compound, system, method, remark, "O K-edge absorption centroid (528–548 eV, 1 eV broadening, calibrated to the measured ZnO peak, maximum over 35 sites) [eV]", 1σ of the O K-edge XANES centroid (N = 35 sites) [eV], "site-averaged O K-edge NEXAFS centroid for the 3 atoms with a first coordination shell of 1 Ga and 2 Zn (528–548 eV window, 1 eV broadening, calibrated to the experimental peak position of ZnO) [eV]", "site-averaged O K-edge NEXAFS centroid for the 3 atoms with a first coordination shell of 2 In and 1 Ga (528–548 eV window, 1 eV broadening, calibrated to the experimental peak position of ZnO) [eV]", "3-site mean of the normalised first moment M_1/M_0 of the O K-edge XAS for absorbers bonded to 2 In, 1 Ga and 1 Zn (528–548 eV integration window, 1 eV broadening, calibrated against the measured ZnO peak) [eV]", "site-averaged O K-edge NEXAFS centroid for the 4 atoms with a first coordination shell of 2 In and 1 Zn (528–548 eV window, 1 eV broadening, calibrated to the experimental peak position of ZnO) [eV]"
"a-InGaZnO₄ (low density, 5.24 g/cc)", O atom (of those within 4 Å) whose 1s level changes most at an O vacancy (charge +2), LAK with a full core hole on r2SCAN geometries, such values missed their lab check; a learned potential made the glass; some sites aren't minima in HSE06; most sites include a lasting rearrangement of the glass, 538.99, 0.28, 538.51, 538.24, 538.32, 538.21